crystal, space group, system, theory, remark, result
m-zirconia, -, "C–C complex (C_O–C_O), defect charge -2, O sites with CN = 4 (host O–Zr 2.15–2.27 Å) and CN = 3 (host O–Zr 2.05–2.16 Å)", r²SCAN, "such values missed their lab check, which had only other elements", "initial-state Zr 3d ΔBE referenced to the defect-free host (1 atom, distance to defect center 2.0 Å, algebraic minimum over 2 nonequivalent sites at that distance) -1.65 eV; Zr 3d BE shift vs. defect-free bulk in the initial-state approximation (single atom 2.0 Å from the defect centre, higher-valued of 2 environments at this distance) -1.35 eV; initial-state Zr 3d BE shift vs. pristine bulk (one atom, 2.4 Å from defect center) -0.60 eV; initial-state Zr 3d BE shift vs. pristine bulk (one atom, 2.9 Å from defect center) -0.80 eV; initial-state Zr 3d BE shift vs. pristine bulk (one atom, 3.0 Å from defect center) -0.45 eV"
amorphous Ga2O3, -, "O atom (bonded to 3 Ga; 3.01 Å from the defect) at interstitial H (charge -1; as a hydroxyl; nearest metals Ga at 2.0 Å, Ga at 2.5 Å, Ga at 2.5 Å, Ga at 3.1 Å and Ga at 3.7 Å)", HSE06 on r2SCAN geometries, "such values missed their lab check; a learned potential made the glass; metals trap two of the electrons, and in HSE06 such forms are almost never as stable as charge +1; the sign means little, as η is near 1", ¹⁷O quadrupole coupling constant (C_Q) 5.09 MHz
inward diffusive transport of hydrogen at the aluminum termination of θ-CuAl2(001), -, "the most weakly bound atom of an adsorbed layer of 9.6 H atoms/nm² (7 per cell), with the others left on the surface, from its most stable site on the surface to that up to 2.15 Å deep, no tunneling", BEEF-vdW + harmonic transition-state theory on rescaled rev-vdW-DF2 geometries and vibrations, not checked against measurements; the saddle leads to a state with another adatom moved, log₁₀ rate constant (s⁻¹) at 200 °C 5.6; log₁₀ rate constant (s⁻¹) at 300 °C 6.9; log₁₀ rate constant (s⁻¹) at 400 °C 7.8
"antipolar orthorhombic (Pbca) Hf0.5Zr0.5O2 doped with 6.25 cat.% Gd, charge-compensated by oxygen vacancies on 1.56% of the O sites", -, "-3% biaxial strain relative to the polar phase's (001) plane, lowest-energy orientation for this phase, one Hf15Zr15Gd2O63 SQS cell", r2SCAN+rVV10, not checked against measurements, "pseudocubic lattice parameter, shortest axis 4.906 Å; pseudocubic lattice parameter b_pc, with a_pc ≤ b_pc ≤ c_pc 5.111 Å; longest pseudocubic lattice constant 5.307 Å"
polar orthorhombic (Pca21) Hf0.5Zr0.5O2 with Si on 6.25% of the cation sites, -, "stress-free, one quasi-random Hf15Zr15Si2O64 cell, uniform polarization reversal with the polar and spacer layers swapping roles", GGA-PBEsol, not checked against measurements, "energy difference between the reversed and initial states at fixed dopant positions -1.9 meV per formula unit; spontaneous polarisation along c, taken as half the switched charge 41.8 μC/cm²"
Si dangling bond back-bonded to three O atoms near the interface of SiO2 on Si0.75Ge0.25(001) strained to Si, -, "3.6 Å into the amorphous SiO2 from interface 2, total charge 0, reaction: Si-H + HF → Si-F + H2", r2SCAN + transition-state theory with a kT/h prefactor, one path at one site in one model; the products have a lower arrangement; not checked against measurements, common logarithm of the zero-point-corrected back-reaction rate in s⁻¹ at 125 °C -20.2; common logarithm of the zero-point-corrected back-reaction rate in s⁻¹ at 400 °C -6.5
gaseous OsMe3, -, name: trimethylosmium, ωB97M-V without VV10//ωB97X-D3(BJ), not checked against measurements, mean static electronic polarizability volume α′ 12.9 Å3
"Pca2₁ Hf0.5Zr0.5O2 with 6.25% Y on cation sites, compensated by vacancies on 1.56% of O sites", -, "(001) film, -1% biaxial strain, Hf15Zr15Y2O63 SQS cell, homogeneous polarization switching with polar and spacer layers interchanged", r2SCAN+rVV10, -, average volume per cation in the transition-state structure 33.39 Å3; calculated band gap (at the transition state) 4.09 eV
O in place of N at the 180° domain wall on (21-30) in wurtzite AlN, -, "an IDB* with a kink every 2½ cells, whose step moves those kinks, at +2% biaxial strain across the polar axis, charge +1, one defect per 82 Å² of wall", r2SCAN on r2SCAN+rVV10 geometries, "not checked against measurements; uncorrected for its images' field, which can attract the wall", "easier-direction activation barrier for a domain-wall step across the defect 0.696 eV; harder-direction activation barrier for a domain-wall step across the defect 0.697 eV; overall activation energy for the domain wall to cross the defect, easier direction 0.963 eV; overall energy barrier for the domain wall to pass the defect, harder direction 1.020 eV"
an O vacancy near the interface of monoclinic ZrO2(001) on amorphous SiO2, -, "0.6 Å into the amorphous SiO2 from interface 1, at a site bonded to 1 Si + 1 Zr", HSE06, one site in one model; a metastable level; this method missed its lab check, "thermodynamic transition level ε(+2/+1) referenced to the valence band maximum of monoclinic ZrO2 4.48 eV; E_CBM(monoclinic ZrO2) − ε(+2/+1) 0.73 eV; trap energy E_T − E_V for the +2/+1 transition, with respect to the a-SiO2 valence band 5.02 eV; (+2/+1) charge transition level below the CBM of amorphous SiO2 2.45 eV; thermodynamic transition level ε(+1/0) referenced to the valence band maximum of monoclinic ZrO2 3.97 eV; E_CBM(monoclinic ZrO2) − ε(+1/0) 1.24 eV"
sublimation 1/2 Ga2(tBu)4(C2H6NO)2(s) → GaC10H24NO(g) (C2H6NO has SMILES CN(C)[O-]), -, "molecular crystal, sp. gr. P-1, Z(primitive) = 2", rev-vdW-DF2, this method missed its lab check on differences between like compounds; this functional's sublimation energies depend on the pseudopotentials, static sublimation energy without vibrational contributions 139.4 kJ/mol; Δ_subH at 298 K (approximated by static Δ_subE − 2RT) 134.5 kJ/mol
clean (0001) surface of ruthenium, -, "C atom (bonded to 3 H and C; C-C 1.53 Å) of intact adsorbed AlEt3, θ = 0.99 nm⁻²", r2SCAN+rVV10, "partly dissociated, with a bond stretched by over 18%", distance from C to its nearest bonded H neighbour 1.09 Å; longest C–H bond 1.10 Å; Δz above the uppermost heavy atom of the adsorbate-free surface 3.9 Å
aqueous Si-O scission with F⁻ as the etching species (Si(OH)F2-OSiH3 cluster for SiO2), -, "1 further explicit water, etchant at 1 mol/L, associative path", PBE0-D3(BJ)/SMD//B3LYP-D4, "this method missed its lab check; the change with temperature is unreliable; with so few waters the separated reactants lie too high, so the etchant seems too reactive", decadic logarithm of the Eyring–Polanyi rate per bond in s⁻¹ at 80 °C with etchant at 1 mol dm⁻³ 2.0
"CH3Br(a) → CH3(a) + Br(a) on the Si-terminated (111) face of TiSi2, Strukturbericht C54", -, -, rev-vdW-DF2, this method missed its lab check, "barrier height from the adsorbed reactant to the transition state 0.74 eV; transition-state level on the energy profile, with the gas-phase reactant as zero 0.34 eV"
"O⁻ formation from gaseous HfO2 by electron-induced ion-pair dissociation, leaving HfO⁺", -, -, r2SCAN-D4//ωB97X-D3(BJ), not checked against measurements, thermodynamic threshold energy at 0 K 12.11 eV
the reaction SiFI3* → SiI3* + F* on Ni/Si-terminated NiSi(111), -, -, harmonic transition-state theory on RPBE//rev-vdW-DF2, "the path may rise further; only an estimate, as no saddle converged; further bonds break past the saddle", "log10 of the reverse rate coefficient in s⁻¹ per surface site at 300 °C, for unit coverages of the reacting species -4.3; log10 of the reaction probability per gas-surface collision at 300 °C -12.7"
beta-silicon nitride, -, "Sc-for-Si substitution (Sc_Si), net charge -1 e", r²SCAN, such values missed their lab check; the frozen core may make Si's shifts 10 to 20% too large, "average initial-state Si 2p core-level shift (CLS, binding-energy scale) from pristine bulk for 2 atoms in the shell 3.0 Å from the defect center, lower in value of the shell's 2 environments -0.84 eV; Si 2p BE shift vs. defect-free bulk in the initial-state approximation (single atom 3.0 Å from the defect centre, higher-valued of 2 environments at this distance) -0.72 eV; initial-state Si 2p ΔBE referenced to the defect-free host (1 atom, distance to defect center 3.1 Å, algebraic minimum over 2 nonequivalent sites at that distance) -0.83 eV; Si 2p BE(defective) − BE(pristine), initial state only, 2-atom mean for the higher-valued of 2 kinds of site at 3.1 Å from the defect centre -0.75 eV; initial-state E_B(defective) − E_B(pristine) for Si 2p, averaged over 2 atoms 3.2 Å from the defect center -0.74 eV"
the reaction Ti(CH3CH(CH3)OH)(CH3CH(CH3)O)2N* → Ti(CH3CH(CH3)O)2N* + CH3CH(CH3)OH* on N/Ti-terminated TiN(100), -, -, r2SCAN+rVV10//rev-vdW-DF2, the same calculation in rev-vdW-DF2 missed its lab check, barrier height from the adsorbed reactant to the transition state 0.47 eV
the gas-phase reaction In(NEt2)3 + H2O → In(NEt2)2(OH) + HNEt2, -, -, transition-state theory on PBE0-D3(BJ), not checked against measurements; the saddle lies below the separated products; the reactants first form a complex; the barrier from the reactants' complex may be much higher; at the collision or kT/h limit, log10 of the pseudo-first-order rate constant in s⁻¹ at 100 Pa of co-reactant and 200 °C 7.0
"Si(100)-(2×1), with one H on each dimer atom", -, "etch step (*Si)2(*SiH)Si(OCH3) + H2O(g) → (*Si)2Si(OCH3)(OH) + *SiH2 (H2O breaking the Si-Si dimer bond), 1.18 nm² cell", RPBE//r2SCAN+rVV10, r2SCAN+rVV10 missed its lab check on barriers, forward barrier from the adsorbed state 1.58 eV; barrier height relative to the separated reactants 1.58 eV; activation energy of the reverse reaction 1.92 eV
amorphous In-Ga-Zn oxide (In:Ga:Zn = 2:1:2), -, "In atom (bonded to 4 O and 1 H; to 5 O without the defect; 1.95 Å from the defect) at an O vacancy holding one H (charge +1; as H on metal; the missing O was bonded to 3 In and 1 Zn; nearest metals Zn at 1.8 Å, In at 2.2 Å, In at 2.4 Å, In at 2.6 Å and In at 3.2 Å)", LAK on r2SCAN geometries, "such values missed their lab check, which had only other elements; a learned potential made the glass", ¹¹⁵In quadrupolar coupling constant C_Q 263 MHz
"AlCl3 adsorbed on W(110), with half a layer of O in threefold hollows (2×1)", -, "coverage 0.88 per nm², intact", r2SCAN+rVV10, "at best metastable, as a reacted form is lower in r2SCAN+rVV10", net Bader charge of the adsorbate 0.15 e; change in work function on adsorption (ΔΦ) 0.40 eV
Rb3Cu8Se6, C2/m, "r2SCAN structure, axes b < c < a", LAK + Boltzmann transport with a constant mean free path, not checked against measurements, "transverse Lorentz-force magnetoresistance Δρ/ρ (mean over three axes, B × MFP = 100 T nm) 2.5 %; transverse Lorentz-force magnetoresistance Δρ/ρ (mean over three axes, B × MFP = 1000 T nm) 58 %; orbital contribution to the longitudinal magnetoresistance at Bλ = 100 T nm, averaged over x, y and z 2.2 %; orbital contribution to the longitudinal magnetoresistance at Bλ = 1000 T nm, averaged over x, y and z 42 %"
reaction MoCpN* → MoN* + (Cp)* on Mo(111), -, -, harmonic transition-state theory on r2SCAN+rVV10//rev-vdW-DF2, the same calculation in rev-vdW-DF2 missed its lab check on barriers; DFT didn't follow the whole path, "log10(k_f/s⁻¹) at 200 °C 2.1; log10(k_f/s⁻¹) at 300 °C 4.0; log10(k_f/s⁻¹) at 400 °C 5.3; log10 of the reverse rate coefficient in s⁻¹ per surface site at 300 °C, for unit coverages of the reacting species 7.9"